At the LDA (VWN) level, YPb3 (Pm-3m) (remark: doubtful) shows a density of states within about 0.2 eV of the Fermi level of 0.568 states/eV per atom and a mean Fermi velocity of 5.834 10⁵ m/s.
According to rVV10, C10H2I2O2S2 (P21/c) (remark: without LO-TO splitting) has a top optical phonon of 3116 cm-1.
At the r2SCAN level, Ag2GeSTe2 (Cmc21) (+1.6% uniaxial strain along [100], other dimensions held) shows an onset of strong absorption (10 per μm) of 0.993 eV, a reflectance at 589 nm of 29.73 %, a refractive index at 589 nm of 2.883, an extinction coefficient at 589 nm of 1.155, a refractive index at 193 nm of 1.755 and an extinction coefficient at 193 nm of 1.926.
According to r2SCAN, Sc4RuPd2Zn (R-3m) has an elastic constant C33 of 179.7 GPa, an elastic constant C44 of 49.59 GPa, a Poisson's ratio (Hill average) of 0.317, a longitudinal speed of sound in a polycrystal of 5.205 km/s, a transverse speed of sound in a polycrystal of 2.696 km/s and an elastic Debye temperature of 345.4 K.
At the PET-OMat-S (machine-learned potential) level, Mg3YLu2Pd2Au (Amm2) shows an energy of formation of -0.68 eV/atom.
At the r2SCANh level, LiLu2FeO6 (R-3) (spins parallel) shows a net moment of 0.30 μB/atom.
At the r2SCAN+SOC level, NpOI (P4/nmm) shows a net moment of 1.29 μB/atom.
At the PBEsol level, Ta5VPtSb (Pmm2) shows a longitudinal speed of sound in a polycrystal of 4.397 km/s, a transverse speed of sound in a polycrystal of 2.043 km/s and an elastic Debye temperature of 266.4 K.
At the r2SCAN level, NbCrPt6 (P-6m2) shows a computed band gap of 0.00 eV.
At the PET-OMat-S (machine-learned potential) level, D022 Pd3In (-1% biaxial strain in the (001) plane) shows an energy relative to the unstrained cell of 1.046 meV/atom and a mean in-plane stress, positive in tension of -0.997 GPa.
At the SevenNet-0 (machine-learned potential) level, AlSn2TaO6 (Fm-3m) (remark: without LO-TO splitting) shows a top optical phonon of 869 cm-1.
According to r2SCAN, MgAg2SnS4 (P-42m) has a volume of 23.8 Å³/atom.